DFT results

According to r2SCAN+U, a (11-1) slab of YMoO4 (C2/c) (outermost layer a half-occupied layer of O, subsurface Mo) has a Δz of surface O (positive away from the slab center) of 0.62 angstrom.